Simulation summary

a-In–Ga–Zn–O with cation ratio In:Ga:Zn = 1:2:1, O atom (neighbours Ga at 1.84 Å (which has 3 O), Ga at 1.86 Å (4 O), Zn at 2.05 Å (5 O); 2.75 Å from the defect) at an O vacancy holding one H (charge 0; as H on metal; the missing O was bonded to 2 Ga and 1 Zn; nearest metals Ga at 1.7 Å, Ga at 1.9 Å, Zn at 2.6 Å, Ga at 3.0 Å and Ga at 3.2 Å) by r2SCAN meta-GGA (remark: a learned potential made the glass; it may ionize in a larger cell; this form is never the stable one in HSE06) → l = 0 component of the spin population in the atom's PAW augmentation sphere 0.004 electrons, atomic p spin population (PAW sphere) 0.049 electrons